Q: What does HSE06 on r2SCAN geometries give for an In atom (with a share of the trapped electrons; neighbours O at 2.13, 2.20, 2.23, 2.35 and 2.46 Å; nearest metal Ga at 2.72 Å; 3.21 Å from the defect) at interstitial H (charge -1; as a hydroxyl; nearest metals Ga at 2.6 Å, Ga at 2.6 Å, Zn at 3.1 Å, Zn at 3.1 Å and Zn at 3.2 Å) in amorphous InGaZnO4 (cooled at 3 K/ps) (remark: such values missed their lab check, which had only other elements; a learned potential made the glass; metals trap two of the electrons, and in HSE06 such forms are almost never as stable as charge +1; includes a lasting rearrangement of the glass)?
A: The quadrupole coupling C_Q of ¹¹⁵In is -211 MHz and the field-gradient asymmetry η is 0.62.